DFT results

compound	symmetry	system	theory	remark	result
Si₃H₈(ads) → SiH₃SiH₂(ads) + SiH₃(ads) on Si-terminated MoSi₂(112) (tetragonal phase) precovered with 1.8×10¹⁴ C₆H₆ per cm²	-	1.65 nm² cell	rev-vdW-DF2	this method missed its lab check on clean surfaces' barriers; an adsorbed state may be short-lived; only an estimate, as no saddle converged	reverse activation barrier from the separately adsorbed products 1.72 eV
monoclinic HfO2	P21/c	Sr on Hf's site next to interstitial Cu, in its lowest form at each charge	DD-r2SCAN	not checked against measurements	trace of the relaxation volume tensor for q = -1, EF at the VBM 17.3 Å^3; relaxation volume in charge state -1 with the Fermi level at the conduction band minimum 16.1 Å^3; slope of defect formation energy vs. (001) biaxial tensile strain, charge state -1, Fermi level at VBM -413 meV/%; formation energy strain slope, uniaxial tension ∥ [100], q = -1, EF − E_VBM = 0 -155 meV/%
interstitial H in amorphous In-Zn oxide (In:Zn = 1:2)	-	156-atom sample no. 3	r2SCAN + transition-state theory	a learned potential made the glass; the activation energy is too high, to judge by measurements	log10 of the defect diffusion coefficient in cm²/s for charge state +1 at 100 °C -16.6; log10 of the defect diffusion coefficient in cm²/s for charge state +1 at 200 °C -13.5; log10 of the defect diffusion coefficient in cm²/s for charge state +1 at 300 °C -11.4; log10 of the defect diffusion coefficient in cm²/s for charge state +1 at 400 °C -9.9
adsorbed Mn2 cluster on the basal plane of monolayer 1T-PtSe₂	-	unreacted with the surface	HSE06+D3(BJ)//r2SCAN+rVV10	the same calculation in r2SCAN+rVV10 missed its lab check; rests on an intact structure that is metastable against reacting with the surface; the heaped form may be barely stable, or a saddle; its magnetic state differs between methods; the flat form isn't level	energy of the heaped or upright form relative to the flat-lying form 1.19 eV
1T-HfS₂	-	Br dopant on a S site (BrS), with the pure elements as reservoirs	hybrid DFT (HSE06)	not checked against measurements	defect formation enthalpy with the Fermi energy at midgap -0.18 eV; stable charge state q at midgap EF 1 e; energy of formation for net charge +1 with the electron chemical potential at the VBM -1.11 eV; energy of formation for net charge 0 with the electron chemical potential at the VBM 0.60 eV
H₃O⁺-assisted cleavage of the Ge–N bond in GeF₃-NHGe(OH)₃ (a model cluster for the oxidized germanium nitride surface) by HF in water	-	3 further explicit waters, etchant at 1 mol/L, its parts already together, associative path	r2SCAN-D4/SMD//B3LYP-D4	this method missed its lab check; no saddle was found, so a constrained structure stands in for it	relative Gibbs energy of TS4 (Ge-N bond breaking, 25 °C, separated reactants set to zero) -22.6 kJ/mol
threefold-coordinated Si atom with one dangling bond and three O neighbours, near the interface between SiO₂ and Si₀.₇₅Ge₀.₂₅(110) strained to the Si lattice	-	4.3 Å into the amorphous SiO2 from interface 2, total charge 0, reaction: Si-H + NH3 → Si-NH2 + H2	HISS	one path at one site in one model; an end point may not be fully relaxed; may include a change elsewhere in the stack; the path dips below its start; the reactants have a lower arrangement; not checked against measurements	IS energy vs. isolated neutral passivated site + NH₃(g) 0.73 eV
one Br atom on free-standing monolayer 1H-WS₂ lacking two S atoms, one from each face and as near each other as possible	-	where it lands	rev-vdW-DF2 on r2SCAN+rVV10 geometries	-	total spin moment Ms 1 Bohr magnetons
Ga-Zn-O in the amorphous phase (Ga:Zn at. ratio 1:2)	-	84 O atoms, defect-free, quenched sample 5	HSE06 on r2SCAN geometries	such values missed their lab check; a learned potential made the glass	average magnitude of the ¹⁷O quadrupole coupling constant C_Q over all O atoms 3.76 MHz; mean abs(C_Q) of ¹⁷O (43 sites, O–metal CN = 3) 4.88 MHz; mean abs(C_Q) of ¹⁷O (40 sites, O–metal CN = 4) 2.61 MHz
In-Zn-O in the amorphous phase (In:Zn at. ratio 1:5)	-	O atom (bonded to 1 In and 3 Zn; 2.62 Å from the defect) at interstitial H (charge -1; as H on metal; nearest metals In at 1.8 Å, Zn at 1.8 Å, Zn at 2.8 Å, Zn at 2.9 Å and Zn at 3.0 Å)	DFT (r2SCAN)	such values missed their lab check; a learned potential made the glass; usually not the lowest form at this charge	¹⁷O quadrupolar coupling constant C_Q 1.47 MHz; EFG asymmetry parameter η 0.81
PtSSe(Se-Pt-S)/GaS in AbbA CaB stacking, PtSSe on top and its atoms listed from the bottom	-	sites lettered from the bottom, anions in capitals, strained to a common lattice	HSE06-D3(BJ) on r2SCAN+rVV10 geometries	not checked against measurements	ΔV (top vacuum − bottom vacuum) -815.3 mV
O vacancy near the interface of SiO₂ on polar Al₀.₂₅Ga₀.₇₅N surfaces	-	3.0 Å into the amorphous SiO2 from interface 1, the metal face, (0001), of Al0.25Ga0.75N against SiO2, total charge 0, reaction: Si-Si + a free H atom → Si• + H-Si, or a bridge of H	DFT (r2SCAN)	one path at one site in one model; only H's modes are counted; not checked against measurements	vibrational zero-point term in the forward activation barrier for ¹H 0.017 eV; change in forward barrier height due to zero-point energy, deuterated 0.012 eV; zero-point energy correction to the reverse barrier for hydrogen -0.183 eV; zero-point contribution to the barrier of the back reaction with deuterium -0.129 eV; ZPE correction to the reaction energy (H) 0.200 eV; ZPE correction to the reaction energy (D) 0.141 eV
Hf₀.₅Zr₀.₅O₂ in space group Pca2₁ (No. 29)	-	clamped to the polar phase's (101) plane at +2% biaxial strain, in its own lowest orientation, one quasi-random Hf16Zr16O64 cell	r2SCAN+rVV10	-	volume per cation 34.26 Å^3; σin-plane, mean (+ tensile, − compressive) 6.9 GPa
freestanding HfO₂ membrane with (101) faces and 6 cation layers, derived from the tetragonal P42/nmc polymorph	-	indexed on a 3.6 × 3.6 × 5.2 Å cell, with 2 H2O taken up on each face, doped with 1 Si for Hf per 45 Å² cell, dopants in the outermost cation layer at the face with the lower vacuum level before doping	PBEsol on r2SCAN+rVV10 geometries	not checked against measurements; includes the doped film's leaving its phase; sensitive to the arrangement of H	vacuum-level offset relative to its undoped value (high-E_vac face minus low-E_vac face, labelled prior to doping) 1.50 eV
reaction RuCp2* → Ru(cyclo[CCHCHCHCH])(Cp)* + H* on Ru(10-15) precovered with 8.9 CO per nm²	-	1.69 nm² cell	optB88-vdW//rev-vdW-DF2	the same calculation in rev-vdW-DF2 missed its lab check on clean surfaces' barriers; it binds differently on the clean surface	ETS(covered) − ETS(clean), both relative to the gas phase 2.64 eV
GaP	-	vacancy–N defect pair (VGa–NP), charge -3, atom: N with 3 Ga at 1.91 Å, part of the defect	DFT (r2SCAN)	-	ground-state partial charge on nitrogen from Bader analysis -1.35 e
InP(110), clean surface	-	band of the Hf-Cl stretch of Cl bonded to Hf (one mode per cell) at the reacting site after the step HfCl4 → HfCl3* + Cl*, 1.5 nm² cell	DFT-PBEsol	the product may have lower forms	bond length averaged over the stretching bonds 2.280 Å
θ-Al₂O₃	-	vacancy–N defect pair (VAl–NO), charge +3, spin 1/2, on the Al site with 4 O at a mean 1.77 Å and the O site with 3 Al at a mean 1.83 Å, about Cs symmetry, nucleus: Al with 6 O at 1.82 to 2.17 Å, 3.08 Å from the atom with the most spin	r2SCAN on HSE06 geometries	the isotropic part lacks core polarization	²⁷Al isotropic hyperfine coupling constant 5.21 MHz; ²⁷Al anisotropic hyperfine constant b (A∥ = a + 2b) 1.13 MHz
bare Cu(111)	-	surface Cu atom (bonded to 9 Cu, and to Co of the adsorbate; level with the adsorbate-free surface's top heavy atom; one of 3 alike) beside the adsorbed product of the step Co(C5H5)(CO)* → Co(C5H5)* + CO* (earlier: CoCp(CO)2 dissociates at its bond to CO), coverage 1.14 per nm²	r2SCAN on r2SCAN+rVV10 geometries	may be in another magnetic state; the product may have lower forms	Bader effective charge of copper in the ground state -0.08 e; net Bader charge of the core-ionized copper atom, core-hole charge included 0.41 e
Bi₃SbTe₆	R-3m, rhombohedral	Si dopant on a Te site (SiTe), an ordered alloy, on the 6c site with 3 Bi neighbours at a mean 3.07 Å, with the pure elements as reservoirs	r2SCAN+rVV10 with HSE06 band edges	not checked against measurements	defect formation enthalpy with the Fermi energy at midgap 2.27 eV; stable charge state q at midgap EF -2 e
amorphous phase of In-Ga-Zn-O with 1:1:2 cation stoichiometry	-	H atom (neighbours Ga at 1.65 Å (which has 3 O), Zn at 1.96 Å (3 O); nearest O at 2.80 and 2.90 Å) at an O vacancy holding two H (charge +2; as one H on metal and a hydroxyl; the missing O was bonded to 1 Ga and 2 Zn; nearest metals Ga at 1.9 Å, Zn at 2.0 Å, Zn at 2.5 Å, Ga at 3.3 Å and Zn at 3.4 Å)	LAK on r2SCAN geometries	such values missed their lab check, which had only other elements; a learned potential made the glass	quadrupolar coupling C_Q(²H) 0.064 MHz; EFG asymmetry parameter η 0.15
reaction in which H₂O₂ oxidizes the Si-Si bond of the silicon model cluster SiH(SiH₃)₂-SiH₃ in water	-	4 further explicit waters, etchant at 1 mol/L, an alternative to the lowest path found, one-step oxidation	LC-ωPBE-D3(BJ)/SMD//B3LYP-D4	this method missed its lab check	Δ‡G at 25 °C (greatest increase from the reactants or any preceding local minimum) 157.7 kJ/mol
[Cu(C₆H₅N₃)₂(H₂O)₄]²⁺(aq)	-	octahedral, doublet, ligand bound by 2 ring N, protonated at ring N ×2; ligand, in any protonation state: benzotriazole	ωB97M-V/SMD//B3LYP-D4 with no outer waters	-	E_HOMO -9.362 eV; LUMO energy (may be a diffuse state) -0.883 eV; continuum solvation energy -715.5 kJ/mol; electric dipole moment with respect to the center of mass 5.09 D
ZnTe	-	Si dopant on a Te site (SiTe), charge -2, no free-carrier scattering, 1e20 defects/cm³, 300 K, relaxation-time approximation	PBEsol (partly with r2SCAN force constants) + T-matrix and Boltzmann transport	the same calculation in r2SCAN missed its lab check on dopants that give free carriers; the defect's scattering is probably a little low; the change in the bonds probably reaches beyond the atoms calculated	frequency below which phonons contribute 50% of κL 0.88 THz; mean free path below which phonons carry 50% of the heat 510 nm
SiH₂F₂(a) → SiH₂F(a) + F(a) on the Rh(100) facet	-	-	r2SCAN+rVV10//rev-vdW-DF2	the same calculation in rev-vdW-DF2 missed its lab check; the path may rise further; it probably has a faster way to split; only an estimate, as no saddle converged; a reactant or product has no intact minimum; further bonds break past the saddle	apparent activation energy relative to the gas-phase reactant -0.35 eV
MoC	P-6m2, hexagonal	vacancy-mediated migration of Ni, on Mo's site, paired with a vacancy of Mo	DFT (r2SCAN)	this method missed its lab check	activation energy of diffusion at a fixed vacancy concentration 2.23 eV
Mo	Im-3m	Al-B pair (Al on Mo's site and interstitial B), 108-site supercell, 3.51 Å apart, sharing 2 host neighbours, B beside 6 Mo	PBEsol on rescaled r2SCAN geometries	not checked against measurements; too high if a lone guest has a lower form; the interaction reaches far, so further shells and periodic images may matter	binding energy (positive for attraction) 0.123 eV
Ta₂C	P-3m1, trigonal	diffusion of interstitial Fe	optB86b-vdW on r2SCAN geometries	-	magnetic moment of Fe in the lowest-energy state 0.93 Bohr magnetons
layered hexagonal AlN with Si donors on 6.25% of the cation sublattice and compensating metal-site vacancies on 2.08% of it, flat layers imposed	-	clamped to the wurtzite phase's (0001) plane at +2% biaxial strain, one quasi-random Al44Si3N48 cell	r2SCAN+rVV10	not checked against measurements	unit-cell parameter a 3.157 Å; unit-cell dimension along the c axis 4.304 Å
HBr adsorbed on fluorinated bixbyite Y₂O₃(111) with 9.3 F per nm²	-	coverage 0.52 per nm², intact	RPBE-D3//r2SCAN+rVV10	not checked against measurements; partly dissociated, with a bond stretched by over 18%; one of several forms of this termination; at best metastable, as a reacted form is lower in r2SCAN+rVV10; a bond of the surface opens	adsorption energy E_ads (negative = exothermic) -0.31 eV
silicon (100) surface in the 2×1 reconstruction with one fluorine atom bonded to each dimer atom	-	N atom (bonded to 3 Si of the surface) of reacted NF3 (split into N (on Si) and 3 × F (on Si)), coverage 0.85 per nm²	HSE06 ΔSCF on r2SCAN+rVV10 geometries	not checked against measurements; other products may be lower	N 1s core-level shift with respect to N bound to 3 F atoms in gaseous NF₃ -10.37 eV
bare monoclinic ZrO2(-111)	-	Cl atom (bonded to Al) of intact adsorbed AlCl3, coverage 0.75 per nm²	HSE06 ΔSCF on r2SCAN+rVV10 geometries	not checked against measurements; at best metastable, as a reacted form is lower	ΔBE(Cl 2p3/2) vs. Cl bonded to Al in AlCl₃(g) -2.40 eV